Compound  Functional  Remark  Free energy of adsorption with harmonic vibrational contributions at 200 °C and 10 Pa [eV]  Free energy of adsorption with harmonic vibrational contributions at 300 °C and 10 Pa [eV]  Free energy of adsorption with harmonic vibrational contributions at 400 °C and 10 Pa [eV]
AlH$_{2}$I on Al-terminated D0₂₃-ZrAl$_{3}$(110)  r²SCAN+rVV10//rev-vdW-DF2  the same calculation in rev-vdW-DF2 missed its lab check on binding energies  -1.20  -0.93  -0.66